First-principles data

Ga2Al3N4As [R3m]
functional: DFT (PBEsol)
density of states within about 0.2 eV of the Fermi level: 0.102 states/eV per atom